Computed values

T′-phase Nd₂CuO₄; optB86b-vdW (remark: 4f moments left out); magnetic moment per atom: 0.01 μB/atom